First-principles data

With r2SCAN+rVV10, we obtain for the band of the antisymmetric C-H stretch of CH3 bonded to N (the lower in wavenumber of 2 such; 4 modes per cell) at the reacting site after the step O-SiMe3* + SiH(NMe2)3 → O-SiH(NMe2)2* + SiMe3(NMe2) (earlier: SiMe3(NMe2) binds at O-H and loses NMe2 as HNMe2) on α-cristobalite SiO2(101) with 4.9 single silanols per nm² (1.6 nm² cell) (remark: such values missed their lab check in r2SCAN+rVV10; the product may have lower forms) an intensity-weighted mean harmonic frequency of 3019 cm^-1, an anharmonic frequency (Morse estimate) of 2888 cm^-1 and a harmonic frequency with H replaced by D of 2235 cm^-1.